formula, symmetry, method, remark, bulk elastic modulus [GPa]
PdPtAuCu₂, "Cm, No. 8", PBEsol, -, 197
B2 MgLa, "Pm3̄m, No. 221", PBEsol, -, 37
NaAlS₂, "C2, No. 5", PBEsol, -, 14
Rb₂LaBiS₄, "P2/m, No. 10", PBEsol, -, 41
YZr₂Rh, "P4mm, No. 99", PBEsol, -, 93
YPtP2, I-4m2, SevenNet-0 (machine-learned potential), -, 120
Zr₂PbGeS₆Se₂, "Cm, No. 8", PET-OMat-S+D3(BJ) (machine-learned potential), -, 28
ZnSnS2, C2/m, PBEsol, -, 60
MgTiIrIn, "F4̄3m, No. 216", PET-OMat-S (machine-learned potential), -, 133
KSnAlF6, P1, PET-MAD-S 1.6+D3(BJ) (machine-learned potential), doubtful, 28
Cd2Zn2SeTe3, P-4m2, LDA, -, 53
Ru₅Ni, "P6̄m2, No. 187", MACE-MPA-0 (machine-learned potential), -, 304